DFT results

Task: estimate the transition-state theory on rev-vdW-DF2//r2SCAN+rVV10 result for the reaction N-H* + MoO2Cl2 → N-MoO2Cl* + HCl at a full inhibitor layer of pinacolborane (bound by HBpin + H* → BC6H12O2* + H2; 1.7 per nm²) on amorphous Si<sub>3</sub>N<sub>4</sub> with surface densities of 4.3 NH<sub>2</sub> and 4.3 NH per nm² (1.16 nm² cell, gas at 10 Pa) (remark: not checked against measurements; an unconfirmed saddle; its edge-sharing tetrahedra may be unusually reactive; one patch of a glass that a learned potential made; the slab has a lower form; with estimated vibrations).
Answer: Arrhenius activation energy of the reaction from the adsorbed state at 400 °C 1.07 eV, log10 of the rate constant from the adsorbed state in s⁻¹ at 400 °C 5.2 and decadic logarithm of the reaction probability per incident molecule at 400 °C -8.7

Task: estimate the transition-state theory on ωB97M-V//r2SCAN+rVV10 result for the reaction Mo(NtBu)2(NMe2)* + H2 → MoH(NtBu)2* + HNMe2 on OH-terminated a-SiO<sub>2</sub> (4.1 groups/nm²) following O–H* + Mo[NC(CH3)3]2[N(CH3)2]2(g) → O–Mo[NC(CH3)3]2[N(CH3)2]* + HN(CH3)2(g) (1.45 nm² cell, gas at 10 Pa) (remark: not checked against measurements; one patch of a glass that a learned potential made; the slab has a lower form).
Answer: Arrhenius activation energy of the reaction from the adsorbed state at 250 °C 1.32 eV, log10 of the rate constant from the adsorbed state in s⁻¹ at 250 °C -2.5, log10 of the rate constant of the reverse reaction in s⁻¹ at 250 °C -1.2, E<sub>a</sub>,des of the gaseous product at 250 °C (Arrhenius) 0.90 eV, log10 k in s⁻¹ for the product desorption step at 250 °C 8.7 and decadic logarithm of the reaction probability per incident molecule at 250 °C -15.1

Q: What does transition-state theory on optB88-vdW//r2SCAN+rVV10 give for the reaction Hf(NEtMe)4 → C12H31HfN4* + H* (by C-H scission; Hf(NEtMe)4 = tetrakis(ethylmethylamido)hafnium) at a full inhibitor layer of ethanol (bound by EtOH → C2H5O* + ½ H2; 5.7 per nm²), less one molecule per cell, on bare Ru(0001) (1.57 nm² cell, gas at 10 Pa) (remark: not checked against measurements; with estimated vibrations)?
A: The Arrhenius activation energy of the reaction from the adsorbed state at 250 °C is 0.78 eV, the log10 of the rate constant from the adsorbed state in s⁻¹ at 250 °C is 2.2, the log10 of the rate constant of the reverse reaction in s⁻¹ at 250 °C is 7.1 and the decadic logarithm of the reaction probability per incident molecule at 250 °C is -9.9.

Q: What does transition-state theory on ωB97M-V//r2SCAN+rVV10 give for the reaction SiMe3(NMe2) → SiMe3* + NMe2* (SiMe3(NMe2) = (dimethylamino)trimethylsilane) on clean amorphous Al<sub>2</sub>O<sub>3</sub> (1.11 nm² cell, gas at 10 Pa) (remark: r2SCAN+rVV10 missed its lab check on sticking probabilities; one patch of a glass that a learned potential made)?
A: The Arrhenius activation energy of the reaction from the adsorbed state at 250 °C is 0.41 eV, the log10 of the rate constant from the adsorbed state in s⁻¹ at 250 °C is 8.1, the log10 of the rate constant of the reverse reaction in s⁻¹ at 250 °C is 4.4 and the log10 of the gross forward rate per site in s⁻¹ at 250 °C, not corrected for the reverse reaction is 4.3.